Simulation summary

β-ZrSi (Cmcm, orthorhombic), biaxial ε$_{∥}$ = +3%, (010) plane / MACE-MPA-0 (machine-learned potential) (remark: without LO-TO splitting) / highest phonon wavenumber at q = 0 (without LO–TO splitting) 320 1/cm
Pb$_{4}$MgSe$_{2}$Te$_{3}$ (R3m, rhombohedral) / GFN1-xTB (tight binding) (remark: without LO-TO splitting) / highest phonon wavenumber at q = 0 (without LO–TO splitting) 218 1/cm